Benchmark for orthorhombic KSCN

Formation energy. Calculations give -0.541 eV/atom with r²SCAN+rVV10, -0.431 eV/atom with DFT (PBEsol), -0.503 eV/atom with MACE-MPA-0 (machine-learned potential), -0.49 eV/atom with SevenNet-0 (machine-learned potential), -0.43 eV/atom with HSE06 hybrid DFT, -0.53 eV/atom with r2SCAN meta-GGA, -0.641 eV/atom with LAK, -0.426 eV/atom with PET-OMAD-S (machine-learned potential) and -0.659 eV/atom with vdW-DF. Experiment gives -49.8 kcal/mol, or -0.54 eV/atom (formation enthalpy), -203.4 kJ/mol, or -0.527 eV/atom (formation enthalpy, 298 K) and -200.2 kJ/mol, or -0.5187 eV/atom (formation enthalpy, 298 K).